DFT results

At the PBE level, Li4H3O3Cl in P21/m (remark: doubtful) shows an average Cl-site bond length (7 nearest neighbors) of 2.528 Å.